First-principles data

Rh1 V1(110) (space group Pm3̄m); r²SCAN; work function φ 4.69 eV
O4 Tc1 Ti1 (space group C2/m); r2SCAN+U; largest local moment 1.32 μ_B; saturation magnetization 0.00 T; energy of the lowest non-ferromagnetic order relative to the ferromagnetic state -90 meV per magnetic atom
Mg2WSe4 (space group P-4m2); r2SCAN+rVV10; crystallographic density Dx 5.77 g cm⁻³; ΔE vs. competing phases 277 meV per atom; cohesive energy of the solid 4.09 eV per atom; total DOS at the Fermi energy 0.43 per eV per atom
O8 Pt1 Ti3 (space group Pmmm); HSE; magnetization M 0.00 μ_B/atom
C1 Cl6 Ho1 (space group P1̄); r2SCAN+rVV10; crystallographic density Dx 3.32 g cm⁻³; ΔE vs. competing phases 12 meV per atom
Cs10 Pb5 Rb2 S4 Sn3 Ti1(111̄) (space group P2₁/m); r2SCAN+rVV10 (remark: perhaps lowered by a distortion); surface energy per unit area 0.23 J/m2
Ca1 Fe1 O3 (space group R3̄c); r2SCAN+U; E_f -2.22 eV per atom
ZnMo2O5 (space group P3m1); r²SCAN; calculated Eg 0.19 eV
B4 Zr3 (space group Immm); r²SCAN; E_f -0.87 eV per atom
Cs1 In6 Rb2 (space group P4/mmm); r²SCAN; crystallographic density Dx 4.21 g cm⁻³; ΔE vs. competing phases 49 meV per atom; cohesive energy of the solid 2.07 eV per atom; total DOS at the Fermi energy 0.20 per eV per atom
FeScGeSe5 (space group P21/m); r2SCAN+rVV10; mean atomic volume 24.4 Å³ per atom
Hf1 Nb1 O4 (space group I4₁md), double counting: following, bands: r2scan, kelvin: 600; r2SCAN+DMFT at 600 K; smaller of the magnetic-ion shares of the valence and conduction band edge states in DMFT, taken as 0 when no gap exists or a wide band sets it 0.00 %